First-principles data

Formula; Space group; Method; Calculated band gap [eV]
K3SbS4; R3c; HSE06; 3.36